DFT results

zinc-blende SeZn (F-43m), Sb on the Se site (SbSe)
functional: r2SCAN meta-GGA
nearest-neighbour distance dNN of Sb (neighbour: Zn), charge 0: 2.51 Å
antimony displacement from the lattice site in the 0 charge state: 0.04 Å

amorphous In-Ga-Zn-O (In:Ga:Zn = 2:1:2), Zn atom (bonded to 4 O; 3.49 Å from the defect) at an O vacancy (charge +2; the missing O was bonded to 1 Ga and 3 Zn; nearest metals Ga at 2.1 Å, Zn at 2.2 Å, Zn at 2.3 Å, Zn at 2.7 Å and Zn at 3.2 Å)
functional: r2SCAN meta-GGA
remark: not checked against measurements; a learned potential made the glass; includes a lasting rearrangement of the glass; without the cell's charged background, about 0.2 eV higher per unit of positive charge; with the core hole its sign may differ
initial-state ΔBE(Zn 1s) vs. the Zn mean in the defect-free film: 0.06 eV
initial-state Zn 1s core-level binding energy shift relative to the same atom in the defect-free structure: 0.19 eV

B4 OZn, native O interstitial (O_{i}), charge 0, C1 but nearly Cs symmetry, local vibrational mode: the 2nd highest of 4, mostly of atoms other than the defect's O
functional: HSE06 at r²SCAN's lattice
remark: its lab check passed, but had no case like this; may lie within the host's longitudinal optical band
harmonic wavenumber ν̃: 621 1/cm

clean NiSi(010) surface (indexed in Pnma with b as the shortest axis), surface Ni atom (bonded to H and 4 Si, and to Si of the adsorbate; 0.1 Å above the adsorbate-free surface's top heavy atom) beside reacted trisilylamine (split into H7NSi3 (on Ni and Si), H (on Si) and H (on Ni)), coverage 0.89 per nm²
functional: r²SCAN+rVV10
remark: the thin slab distorts; the surface is metastable, as it has a lower form; other products may be lower
length of the Ni–H bond: 1.61 Å
shortest Ni–Si bond length: 2.28 Å
maximum Ni–Si bond length: 2.36 Å
surface–adsorbate Ni–Si bond length: 2.54 Å

the second transition state in the aqueous oxidation of the Ge-Si bond of Ge(SiH3)(OH)2-SiH3 (a cluster model of SiGe) by H2O2 with H3O⁺, 3 further explicit waters, etchant at 1 mol/L, its parts already together, multistep oxidation; at this point: Ge-Si breaks
functional: B3LYP-D4/C-PCM
germanium–silicon separation along the bond to the leaving group: 2.674 Å
magnitude of the imaginary frequency ν‡: 218 1/cm

CHCHCC_ads → CHCCC_ads + H_ads on aluminum-terminated Al3Ta(110)
functional: optB88-vdW//rev-vdW-DF2
remark: the same calculation in rev-vdW-DF2 missed its lab check; the surface itself rearranges
intrinsic activation energy of the surface step, from the adsorbed reactant: 1.97 eV

the gas-phase dissociative ionization e⁻ + TaCl5(SMe2) → TaCl5⁺ + Me2S + 2 e⁻
functional: PBE0-D3(BJ)//ωB97X-D3(BJ)
remark: not checked against measurements
thermochemical onset at 0 K: 11.10 eV

antiparallel bilayer of ZrSe2 with its upper layer shifted 1/6 of the cell's long diagonal from AbC CbA stacking, at -4% biaxial strain, sites lettered from the bottom, anions in capitals, AbC AcB is at 1/3
functional: r²SCAN+rVV10
remark: not checked against measurements
E_tot − E_tot(AbC AcB stacking): 40.49 meV per unit cell
interlayer spacing d (between the facing atomic planes): 3.417 Å
electrostatic potential offset between vacuum plateaus (top minus bottom): 19.7 mV

gaseous BCl3
functional: PBE0-D3(BJ)
molecular dipole moment: 0.00 D
E(HOMO): -9.11 eV
theoretical HOMO-LUMO gap: 7.33 eV
zero-point vibration energy: 20.2 kJ mol⁻¹
standard molar entropy S°_m(298 K): 290 J/(mol K)

Rh2Si (Pnma), interstitial Rh
functional: r2SCAN meta-GGA
remark: not checked against measurements
saddle-point volume minus initial-state volume for a jump along b: -0.4 Å³
effective attempt frequency ν* from the Vineyard formula, b direction: 4.4 THz
absolute value of the imaginary vibrational frequency of the transition state for the hop along b: 1.4 THz

monoclinic HfO2 (P21/c), interstitial Fe, charge +3, spin 3/2, about Ci symmetry, nucleus: O with 4 Hf at 2.16 to 2.28 Å, 2.58 Å from the atom with the most spin, mean of 2 alike
functional: HSE06 hybrid DFT
Np↑ − Np↓ in the atom's PAW sphere: 0.023 electrons

an isolated pair of neutral Ne and Zn atoms, lowest electronic state found, spin-unrestricted
functional: scalar-relativistic Hartree-Fock
remark: unlike r2SCAN's
net number of unpaired spins at a separation of 0.9 Å: 2

the reaction SiN(CH3)2* → N(CH3)2* + Si* on Si-terminated C54-TiSi2(111)
functional: harmonic transition-state theory on optB88-vdW//rev-vdW-DF2
remark: the same calculation in rev-vdW-DF2 missed its lab check on barriers; the surface itself rearranges
log10 of the forward rate coefficient in s⁻¹ at 200 °C: 8.1
log10 of the forward rate coefficient in s⁻¹ at 300 °C: 8.8
log10 of the forward rate coefficient in s⁻¹ at 400 °C: 9.3
log₁₀(k_−1/s⁻¹), reverse step, per site with θ = 1 for each reacting adsorbate, T = 300 °C: 8.5

vapor-phase ligand metathesis of TiCl4 with SiH2I2 giving TiCl3I and SiH2ClI
functional: ωB97M-V//ωB97X-D3(BJ)
remark: not checked against measurements
ΔrH(298 K): -1.0 kJ mol⁻¹
Gibbs free energy change for the reaction at 100 °C and 1 bar: -6.9 kJ mol⁻¹
Gibbs free energy change for the reaction at 200 °C and 1 bar: -8.3 kJ mol⁻¹
Gibbs free energy change for the reaction at 300 °C and 1 bar: -9.7 kJ mol⁻¹
Gibbs free energy change for the reaction at 400 °C and 1 bar: -11.0 kJ mol⁻¹

Si(100) (2×1) reconstructed surface with every dimer atom capped by one H, reaction Si-H* + BuSH → Si-SBu* + H2 (BuSH = butanethiol), 1.18 nm² cell
functional: optB88-vdW//r²SCAN+rVV10
remark: r2SCAN+rVV10 missed its lab check on barriers
activation energy Ea referenced to the adsorbed state: 1.67 eV
transition-state energy referenced to the reactants at infinite separation: 1.16 eV

gaseous Ta(tBu)Cl4⁺, doublet, cation of: (tert-butyl)tetrachlorotantalum
functional: ωB97X-D3(BJ)
E_ZPE: 3.441 eV